Calculated properties

crystal	space group	case	theory	remark	result
In3GaTe4	I-42m	-	DFT-r2SCAN	-	ΔE$_f$ -0.4 eV atom⁻¹
hafnium oxide (HfO$_2$)	-	film, in (100) orientation,, ~10 Å thick, outermost O replaced by S	HSE06@PBE	-	CBM depth below vacuum 4.5 eV
TiNbGe$_2$Si$_2$ (100)	C2	6.5 Å thick film	DFT-PBEsol	doubtful: it includes the strain energy of another functional's geometry	surface energy per unit area 1.9 J m⁻²
SnBiSbTe$_4$	R3m	two-dimensional structure, 2-layer	r²SCAN+rVV10	-	calculated electronic band gap 0.6 eV
Ba$_3$Zr$_2$TiO$_9$	P$\bar{3}$m1	-	DFT-PBE	-	volume per atom 14 Å3/atom
AuSn	Cmcm	neutral point defect V$_{\mathrm{Au}}$, Sn-rich chemical potentials, 32 atoms per supercell, biaxial ε$_∥$ = -1.5% in (11$\bar{2}$0)	DFT-r2SCAN	doubtful: it includes the strain energy of another functional's geometry	formation enthalpy 0.0 eV
SnGe	R$\bar{3}$m	point defect P$_{\mathrm{Ge}}$, 25% P doping	DFT-PBEsol	-	mean density of states in a window of roughly ±0.4 eV centred on E$_F$ 0.214 states/eV per atom
InGa$_2$N$_3$	P6$_3$mc	point defect Mn$_{\mathrm{Ga}}$ (site 1 of 2), 1 in every 12 substituted	DFT-PBE	-	unit cell dimension a 3.348 Å; cell length c 16.33 Å; mean dopant–neighbour distance over the 4 closest atoms 2.004 Å; change in average atomic volume 0.243 %